formula & space group & theory & volume per atom [Å^3/atom] \\
\hline
monoclinic CsGe8H & P2/m, #10 & DFT (r2SCAN) & 23.8 \\
tetragonal PaYO4 & P4/mmm, #123 & hybrid DFT (HSE06) & 12.7 \\